Computed values

1. Ge2ZrTiO6 (Pm): MS1 electron effective mass m* 1.45 mₑ
2. C14H12F12I2N2 (P-1), at 4 GPa: r²SCAN+D3(BJ) (remark: doubtful) directionally averaged hole effective mass (harmonic mean) 3.427 mₑ
3. PtS (P42/mmc): DFT (PBEsol) heat of formation -0.47 eV per atom; vs observed: formation enthalpy -81.6 kJ/mol (cooperite)
4. InBN2 (R3m): GW (G0W0@PBEsol) calculated min. direct gap 1.687 eV
5. ZrFeRhTl (F-43m): vdW-DF3-opt1 volume 16.2 Å³ per atom
6. TaAgCu (P4/nmm), -1.5% uniaxial strain along [100]: optB88-vdW calculated bandgap 0.00 eV
7. Rb2NbVS4 (P-6m2): WC (remark: doubtful: it includes the strain energy of another functional's geometry) heat of formation -1.12 eV per atom
8. FeIr2Ge (Fm-3m): EV93 total magnetic moment per atom 0.93 μB per atom
9. RbScI4O12 (C2): SOGGA directionally averaged hole effective mass (harmonic mean) 3.414 mₑ
10. Cu4In3Sn2Sb (P3m1): r2SCAN meta-GGA electronic DOS in a window of about ±0.2 eV centered on the Fermi energy 0.337 states/eV per atom
11. TaRuCo2 (P4/mmm), ε_[100] = -1.2%, uniaxial: DFT-LDA calculated bandgap 0.00 eV
12. V3Rh (Pm-3n): HSE06 hybrid DFT (remark: doubtful) electronic DOS in a window of about ±0.2 eV centered on the Fermi energy 0.312 states/eV per atom
13. NaP3O8 (C2/m): TPSS calculated min. direct gap 4.873 eV
14. CdSn3Se4 (R-3m): HSE06 hybrid DFT (remark: doubtful: the gap is so narrow that the bands may be crossed or inverted) calculated min. direct gap 0.143 eV
15. SnAsO4F (C2/m): SevenNet-0 (machine-learned potential) volume 15.0 Å³ per atom
16. RbLaSe2 (R-3m), constrained to the RbLaS2 lattice: PET-OMAD-S (machine-learned potential) bulk modulus 52 GPa
17. Pb4CdS2Se3 (R3m): GW (G0W0@r²SCAN) calculated min. direct gap 0.861 eV
18. CoNiV2As4 (P-3m1): r2SCAN meta-GGA heat of formation -0.38 eV per atom
19. ordered In0.75Al0.25As (R-3m): MS-B86bl (remark: doubtful) electronic DOS in a window of about ±0.2 eV centered on the Fermi energy 0.497 states/eV per atom
20. Cr4AlGa (P4/nmm): HSE06 hybrid DFT calculated bandgap 0.00 eV
21. W2Mo5 (I4/mmm): vdW-DF3-opt1 volume 15.6 Å³ per atom
22. Cs2ThBr6 (Fm-3m): HLE16 ⟨ε_∞⟩ 2.507, direction-averaged n(0) 1.583, Δn (n_e − n_o) 0.000
23. Ga5P2As2Sb (C2): r2SCAN meta-GGA calculated min. direct gap 1.260 eV
24. Ta4MgC2As (P-6m2): DFT (PBEsol) volume 14.7 Å³ per atom
25. ordered BeS0.5Te0.5 (Pmc21): MACE-MPA-0 (machine-learned potential) heat of formation -0.61 eV per atom
26. Ag2CdGeS3Se (Cm): DFT (PBEsol) VRH shear modulus G 16.88 GPa, E_VRH 46.41 GPa, Hill-averaged Poisson ratio 0.374, aggregate compressional wave velocity V_P 4.024 km s⁻¹, transverse wave speed c_T in a polycrystalline solid 1.804 km s⁻¹
27. ZnAsP (P3m1): MACE-MPA-0 (machine-learned potential) bulk modulus 53 GPa
28. Pd4CoNi4 (I4/mmm): EAM (force field) volume 12.9 Å³ per atom
29. C4H6O (C2/c): rVV10 calculated min. direct gap 3.390 eV
30. BaSrCa2Zn4Ge4 (C2/m): r2SCAN meta-GGA electronic DOS in a window of about ±0.4 eV centered on the Fermi energy 0.194 states/eV per atom
31. HfTi4Te10 (P-3m1): r²SCAN+D3(BJ) electronic DOS in a window of about ±0.4 eV centered on the Fermi energy 0.442 states/eV per atom
32. Sn3SeTe2 (I4/mmm): DFT (PBEsol) (remark: without LO-TO splitting) highest phonon wavenumber at q = 0 (without LO–TO splitting) 105 cm^-1